First-principles data

CaCoGe (Pnma, No. 62) (transition: Néel) was studied in r2SCAN meta-GGA, where its energy of disordered spins above the order equals 45 meV per spin, its share of their size that disordered spins keep equals 101 % and its change of pressure as the spins disorder equals 0.5 GPa. Fe4Co3Ni (R-3m, No. 166) (transition: Curie) was studied in DFT (PBE), where its energy of disordered spins above the order equals 210 meV per spin, its share of their size that disordered spins keep equals 87 % and its change of pressure as the spins disorder equals -1.4 GPa. MnFeCo2 (Fm-3m, No. 225) (transition: Curie) was studied in DFT (PBE), where its energy of disordered spins above the order equals 214 meV per spin, its share of their size that disordered spins keep equals 78 % and its change of pressure as the spins disorder equals -3.3 GPa. MnNiBe2 (Fm-3m, No. 225) (transition: Curie) was studied in DFT (PBE), where its energy of disordered spins above the order equals 126 meV per spin, its share of their size that disordered spins keep equals 94 % and its change of pressure as the spins disorder equals -0.5 GPa. Within r2SCAN meta-GGA, Li2Fe3O5 (P1, No. 1) (transition: Curie) is found to have an energy of disordered spins above the order of 9 meV per spin, a share of their size that disordered spins keep of 100 % and a change of pressure as the spins disorder of -0.5 GPa. SrMn2Si2 (I4/mmm, No. 139) (transition: Néel) was studied in DFT (PBE), where its energy of disordered spins above the order equals 143 meV per spin, its share of their size that disordered spins keep equals 97 % and its change of pressure as the spins disorder equals -0.2 GPa. Within r2SCAN meta-GGA, Mn2Co2N (P4/mmm, No. 123) (transition: Curie) is found to have an energy of disordered spins above the order of 160 meV per spin, a share of their size that disordered spins keep of 93 % and a change of pressure as the spins disorder of 0.0 GPa. Mn2GeSiTe6 (R3) (transition: Curie) was studied in r2SCAN meta-GGA, where its energy of disordered spins above the order equals 67 meV per spin, its share of their size that disordered spins keep equals 99 % and its change of pressure as the spins disorder equals 0.0 GPa.